Computed values

At the BEEF-vdW level, BiInCl6 (R-3) (remark: doubtful) shows a harmonic mean of the directional hole effective masses of 1.972 m_0.

At the r2SCAN+D3(BJ) level, C4H8N2O2Se (P-1) (+1% biaxial strain in the (010) plane, other dimensions held) (remark: doubtful: the cell may not be fully relaxed) shows a harmonic mean of the directional hole effective masses of 4.059 m_0.

According to MS2, SrGeF (R-3m) has a harmonic mean of the directional hole effective masses of 0.957 m_0.

At the DFT-LDA level, Ge2N2O (Imm2) (+2% biaxial strain in the (100) plane) shows a harmonic mean of the directional hole effective masses of 1.388 m_0, a strain energy per atom of 6.356 meV/atom and a ⟨σ_∥⟩ (tension positive) of 3.828 GPa.

According to mBJ, Be4ZnTe5 (I-4m2) has a harmonic mean of the directional hole effective masses of 0.375 m_0 and a median optical transition energy of 5.612 eV.

According to DFT (PBEsol), Sr2Ni3O8 (C2/m) (remark: doubtful) has a harmonic mean of the directional hole effective masses of 3.054 m_0.

At the DFT (PBEsol) level, weberite-type Na2NiCrF7 (remark: doubtful) shows a harmonic mean of the directional hole effective masses of 5.960 m_0.

At the r2SCAN+D3(BJ) level, C8H5ClAs4 (P-1) shows a harmonic mean of the directional hole effective masses of 1.869 m_0.